DFT results

Within transition-state theory on r²SCAN+rVV10, the reaction HfCp(NMe2)3 → Hf(C5H5)(NMe2)2* + NMe2* (HfCp(NMe2)3 = (cyclopentadienyl)tris(dimethylamido)hafnium) at a full inhibitor layer of 1-hexyne (bound by BuCCH → C6H9* + ½ H2; 5.4 per nm²) on clean tungsten (110) surface (1.48 nm² cell, gas at 10 Pa) (remark: not checked against measurements; from a constrained structure, not a true saddle; with estimated vibrations) is found to have a log10 A (s⁻¹), reaction from the adsorbed state, 250 °C of 8.2 and a base-10 logarithm of the unimolecular rate constant from the adsorbed state in s⁻¹ at 250 °C of -86.7. the reaction Al(CH3CH(CH2)CH3)3Cl* + TiCpCl2* → Al(CH3CH(CH2)CH3)2Cl* + Ti(CH3CH(CH2)CH3)CpCl2* on Al-terminated Al3Ti(110) was studied in harmonic transition-state theory on rev-vdW-DF2 (remark: this method missed its lab check on barriers; further bonds break past the saddle), where its log10 of the forward rate constant in site⁻¹ s⁻¹ at 200 °C and unit coverages equals -8.0, its log10 of the forward rate constant in site⁻¹ s⁻¹ at 300 °C and unit coverages equals -4.6, its log10 of the forward rate constant in site⁻¹ s⁻¹ at 400 °C and unit coverages equals -2.2 and its log₁₀(k_−1/s⁻¹), reverse step, per site with θ = 1 for each reacting adsorbate, T = 300 °C equals -0.5. Within r²SCAN on HSE06 geometries, the C-C pair (CO–CO) in β-gallium sesquioxide (C2/m) (charge -1, spin 1/2, on the O site with 3 Ga at a mean 1.87 Å and the O site with 3 Ga at a mean 1.87 Å, about C2h symmetry, nucleus: O with 3 Ga at 1.83 to 1.95 Å, 3.13 Å from the atom with the most spin, mean of 4 alike) is found to have a ¹⁷O C$_Q$ of 6.55 MHz and a net spin within the atom's Voronoi cell of 0.020 electrons. Ge-doped 4H-SiC (P6₃mc, 1.3×10²¹ cm⁻³, 2.78% of Si sites substituted) (periodic array of neutral dopants, site beside 4 C (hexagonal), at the undoped r2SCAN lattice, site symmetry 3m, no spin-orbit coupling) was studied in HSE06 on r²SCAN geometries (remark: not checked against measurements), where its calculated E$_g$ (undoped host) equals 3.137 eV. Within HSE06 ΔSCF on r²SCAN geometries, a Tc substitutional (TcGe) in alpha-germanium (at the measured lattice, charge -1, atom: Ge with 1 Tc at 2.38 Å and 3 Ge at 2.46 Å, 2.4 Å from the defect) (remark: such values missed their lab check; one k-point can split like atoms by about 0.3 eV) is found to have a Ge 2p binding energy shift with respect to the pristine bulk of -0.77 eV. the gas-phase ion-pair formation e⁻ + GeMe2F → GeMeF⁺ + CH3⁻ + e⁻ was studied in PBE0-D3(BJ)//ωB97X-D3(BJ) (remark: not checked against measurements), where its thermodynamic threshold (T = 0 K) equals 10.70 eV. Within RPBE//rev-vdW-DF2, *Nb(CH$_3$)Cl → *Nb(CH$_3$) + *Cl on NbSi$_2$(10-12) (Si-terminated) is found to have an activation barrier relative to the adsorbed reactant of 0.69 eV. *CH$_3$C(CH$_2$)NH$_2$ → *CH$_3$C(CH$_2$)NH + *H on NiSi$_2$(111) (Si-terminated) was studied in r²SCAN+rVV10//rev-vdW-DF2 (remark: not checked against measurements), where its reaction energy at infinite separation of the adsorbed species equals -0.39 eV. Within B2GP-PLYP-D3(BJ)//ωB97X-D3(BJ), the gas-phase dissociative electron attachment e⁻ + CHF2CH2 → CH2=CF2 + H⁻ (parent molecule: 2,2-difluoroethyl radical) (remark: not checked against measurements) is found to have a thermodynamic threshold (T = 0 K) of 1.00 eV. CH$_4$ on clean monoclinic HfO$_2$(-111) (coverage 0.76 per nm², intact) was studied in RPBE-D3//r²SCAN+rVV10, where its adsorption energy E$_{ads}$ (negative = exothermic) equals -0.22 eV. Within LAK + Boltzmann transport with a constant relaxation time, CoIn3 (P42/mnm) (r2SCAN structure) (remark: the same calculation in r2SCAN missed its lab check on Hall coefficients for a constant mean free path; the mean Hall coefficient's sign depends on the scattering that is assumed) is found to have an ordinary low-field Hall coefficient R$_H$ for B ∥ a at 295 K (negative for electrons) of 0.521 ×10⁻¹⁰ m³/C, an ordinary part of the weak-field Hall coefficient at 295 K for H//c (R$_H$ < 0 if electron-like) of -12.3 ×10⁻¹⁰ m³/C and a direction-averaged ordinary low-field Hall coefficient R$_H$ at 295 K (negative for electrons) of -3.77 ×10⁻¹⁰ m³/C. an extra Cd atom in hydrogenated amorphous silicon nitride (SiN:H) with 20% H (charge 0, mean over cells' lowest sites) was studied in PBEsol on r²SCAN geometries (remark: not checked against measurements; the glass is a bond-switching model; the glass settled further in some cells), where its insertion energy relative to bulk Cd equals 1.28 eV and its solution energy relative to a free Cd atom equals 0.08 eV. the gas-phase dissociative electron attachment e⁻ + MgCl(SMe) → MgCl + SMe⁻ was studied in PBE0-D3(BJ)//ωB97X-D3(BJ) (remark: not checked against measurements), where its thermodynamic threshold (T = 0 K) equals 1.34 eV. the reaction Ru(CH3)Cp(CO)2* + O* → Ru(cyclo[CCHCHCHCH])(CH3)(CO)2* + OH* on Ru(0001) was studied in r²SCAN+rVV10//rev-vdW-DF2 (remark: this method puts whole depositions too far uphill), where its reaction energy at infinite separation of the adsorbed species equals -0.79 eV. Within B3LYP-D4/C-PCM with no outer waters, [AgI$_3$]²⁻ in aqueous solution (trigonal planar, singlet) is found to have a bond length d(Ag-I) of 2.843 Å. Within r²SCAN, an O atom (bonded to 3 In and 1 Zn at 2.07 to 2.25 Å) in amorphous phase of In-Ga-Zn-O with 3:2:1 cation stoichiometry (defect-free, quenched sample 2) (remark: such values missed their lab check; a learned potential made the glass) is found to have a nuclear quadrupole coupling constant C_Q of ¹⁷O of -2.48 MHz and an asymmetry parameter of the nuclear quadrupole interaction of 0.64.